Computed values

According to PBEsol, SrMg2N2 (P-3m1) has a calculated band gap of 1.7 eV.

At the PBEsol level, Sc6VTe2 (P-62m) shows a calculated band gap of 0.0 eV.

According to HSE06@PBE, tetragonal SrSnO3 (I4/mcm) has a calculated band gap of 3.4 eV. Experiment gives SrSnO3 (Pnma) a band gap of 3.93 eV.

At the GW (G0W0@PBE) level, α-SnSe (Pnma) (remark: doubtful) shows a calculated band gap of 0.8 eV. When SnSe (Pnma) is measured, the band gap is 0.9 eV (Pnma, indirect).

At the PBEsol level, MoV3O8 (C2/m) (+1.5% (001) biaxial strain) shows a calculated band gap of 0.0 eV.

According to PBEsol, HfZrS4 (P-3m1) (under uniaxial strain of -1.5% in the [1-100] direction) has a calculated band gap of 0.6 eV.

According to HSE06@PBE, KBiF6 (P42/mcm) (external pressure of 4 GPa) has a calculated band gap of 5.3 eV.

At the optB88-vdW level, Ti2Ta2NbVC6 (Amm2) (under uniaxial strain of -1.5% in the [001] direction) shows a calculated band gap of 0.0 eV.